First-principles data

Calculations on Ag3 Mg1 [P6$_3$/mmc, No. 194] with DFT-r2SCAN yield an energy of formation of -0.12 eV per atom.
Calculations on Zr4TiVN6 [P3m1] with DFT-HSE06 (remark: doubtful: it includes the strain energy of another functional's geometry) yield an energy of formation of -1.65 eV per atom.
With DFT (LDA), we obtain for Cu1 La2 Zn1 [Amm2, No. 38] an energy of formation of -0.15 eV per atom.
With PET-OMat-S (machine-learned potential), we obtain for TiTa3Nb2N6 [R32] an energy of formation of -1.21 eV per atom.
Calculations on Br1 Cl3 Li2 Zn1 [Cm, No. 8] with PET-OMAD-S+D3(BJ) (machine-learned potential) yield an energy of formation of -1.57 eV per atom.
Calculations on S2 Se3 Sn5 [Immm, No. 71] with PET-OMat-S (machine-learned potential) yield an energy of formation of -0.43 eV per atom.
Calculations on Ba1 Cl1 I3 Sr1 [R3m, No. 160] with DFT-HSE06 yield an energy of formation of -2.14 eV per atom.
With PET-MAD-S 1.6 (machine-learned potential), we obtain for C1 N1 Nb1 Ti1 [I-4m2, No. 119] an energy of formation of -1.25 eV per atom.
Experiment gives CsIO3 (cubic, Pm-3m) a formation enthalpy of -547 kJ/mol, or -1.13 eV/atom. Calculations on CsIO3 [R3m] with r²SCAN+D4 yield an energy of formation of -1.13 eV per atom.
Calculations on Be1 Mg1 P4 Sn2 [I-42m, No. 121] with DFT-HSE06 yield an energy of formation of -0.32 eV per atom.
Calculations on Ga2 N1 Sc6 [Fm-3m, No. 225] with DFT-r2SCAN yield an energy of formation of -0.85 eV per atom.
Calculations on Al1 Pd1 Rh1 Ta1 [I4/mmm, No. 139] with DFT-PBEsol yield an energy of formation of -0.72 eV per atom.